According to HSE06, tetragonal InMgRh₂ (space group P4/mmm) has a calculated electronic band gap of 0.00 eV.
At the TPSS level, rhombohedral HLi (space group R3m) shows a calculated smallest valence-to-conduction band gap at the same k-point of 3.642 eV.
According to optB88-vdW, monoclinic Ag₂SSiTe₃Zn (space group Cm) has a heat of formation of -0.17 eV atom⁻¹.
At the r2SCAN level, cubic COSc₆Zn₂ (space group Fm3̄m) shows a Γ-point frequency of the computational cell's topmost phonon branch of 566.2 cm-1.
At the PET-MAD-S 1.6 (machine-learned potential) level, orthorhombic MgTaZr₂ (space group Cmmm) (remark: without LO-TO splitting) shows a highest optical phonon frequency at Γ of 220 cm-1.
At the HSE06 level, monoclinic CdHgMg₂Te₆Zn₂ (space group P2) shows an a of 4.549 Å, a b-axis length of 10.19 Å, a unit-cell parameter c of 7.533 Å, a ρ_calc of 5.984 g/cm³, an average nearest-neighbor distance of 2.765 Å and a β (conventional cell) of 90.09 deg.
At the PBEsol level, trigonal Pb₂SrTe₃ (space group P3̄m1) shows an average volume per atom of 34.5 Å^3/atom.
At the PET-OMAD-S (machine-learned potential) level, BaLi2Se2 (space group I4/mmm) shows a Hill shear modulus of 23.24 GPa, a Young's modulus E in the Hill approximation of 58.00 GPa, an elastic stiffness coefficient c11 of 80.86 GPa, an elastic stiffness coefficient c12 of 12.29 GPa, an elastic stiffness coefficient c13 of 22.33 GPa and an elastic stiffness coefficient c33 of 69.37 GPa.